hexagonal Ga2S3 (biaxially strained by +1% in the (11-20) plane) was studied in r2SCAN meta-GGA, where its lowest optical phonon frequency at Γ (imaginary shown as negative) equals 44.35 cm^-1.
Within r2SCAN meta-GGA, CdGaAsTe (R3m) is found to have a lowest optical phonon frequency at Γ (imaginary shown as negative) of 38.02 cm^-1.
Within MACE-MPA-0 (machine-learned potential), VMnAl (I4mm) is found to have a lowest optical phonon frequency at Γ (imaginary shown as negative) of 155.9 cm^-1.
Cu3VSSe3 (R3m) was studied in HSE06 hybrid DFT, where its lowest optical phonon frequency at Γ (imaginary shown as negative) equals 71.69 cm^-1.
Hf2Ta3WC6 (P-3m1) was studied in SevenNet-l3i5 (machine-learned potential), where its lowest optical phonon frequency at Γ (imaginary shown as negative) equals 48.41 cm^-1.
Ba3In2O6 (I4/mmm) (biaxially strained by +2% in the (110) plane) was studied in r2SCAN meta-GGA, where its lowest optical phonon frequency at Γ (imaginary shown as negative) equals 50.95 cm^-1, its average electronic part of the relative permittivity equals 4.231 and its long-wavelength index of refraction (isotropic average) equals 2.057.
Within rVV10, BiAsSe2Te (P2_1/m) (under 3 GPa) is found to have a lowest optical phonon frequency at Γ (imaginary shown as negative) of 26.80 cm^-1.
Within PET-OMat-S (machine-learned potential), ScHfCu2 (I4/mmm) is found to have a lowest optical phonon frequency at Γ (imaginary shown as negative) of 80.48 cm^-1.
KSrP (F-43m) was studied in GGA-PBEsol, where its lowest optical phonon frequency at Γ (imaginary shown as negative) equals 132.5 cm^-1, its average electronic part of the relative permittivity equals 5.616, its long-wavelength index of refraction (isotropic average) equals 2.370 and its signed birefringence (nε − nω) equals 0.000.
Cu2CdPbS2Se2 (C2) (constrained to the Cu2CdGeS2Se2 lattice) was studied in GGA-PBEsol, where its lowest optical phonon frequency at Γ (imaginary shown as negative) equals 24.79 cm^-1.
Within GGA-PBEsol, In6P5Sb (C222) is found to have a lowest optical phonon frequency at Γ (imaginary shown as negative) of 49.13 cm^-1, a κl,avg (300 K) of 16.30 W/(m·K) and an average lattice thermal conductivity of the isotopically pure crystal at 300 K of 16.36 W/(m·K).
K3InBr4 (I4/mmm) (biaxially strained by +1.2% in the (001) plane) was studied in r2SCAN meta-GGA, where its lowest optical phonon frequency at Γ (imaginary shown as negative) equals -27.02 cm^-1, its average electronic part of the relative permittivity equals 3.146 and its long-wavelength index of refraction (isotropic average) equals 1.774.